Calculated properties

1. tetragonal TiPbO3: r²SCAN average linear TEC at T = 1000 K 6.6 10⁻⁶/K, average linear TEC at T = 1300 K 6.6 10⁻⁶/K